Computed values

* α-aluminum fluoride [R3̄c, No. 167], F-site As: hybrid DFT (HSE06) nearest-neighbour As–F distance, charge state +4 1.73 Å, Δr(As) from the lattice site, q = +4 0.99 Å, nearest-neighbour As–F distance, charge state +3 1.79 Å, Δr(As) from the lattice site, q = +3 1.13 Å, nearest-neighbour As–F distance, charge state +2 2.23 Å, Δr(As) from the lattice site, q = +2 1.29 Å
* rutile magnesium fluoride [P4₂/mnm, No. 136], Mg-site As: DD-RSH-CAM (remark: this charge state isn't settled) nearest-neighbour As–F distance, charge state +3 1.69 Å, Δr(As) from the lattice site, q = +3 0.01 Å, nearest-neighbour As–F distance, charge state +1 2.00 Å, Δr(As) from the lattice site, q = +1 0.02 Å, nearest-neighbour As–F distance, charge state 0 2.06 Å, Δr(As) from the lattice site, q = 0 0.00 Å